DFT results

r2SCAN+D3(BJ) run on monoclinic O₅Ru₂ (space group C2/c), P_O (site 2 of 3), site fraction 1/20 finished: energy of substitution = -0.4 eV
hybrid DFT (HSE06) run on triclinic Bi₂MnS₄ (space group P1̄), Sb_Mn (site 2 of 2), site fraction 1/4 (remark: not the ground state) finished: energy of substitution = 3.1 eV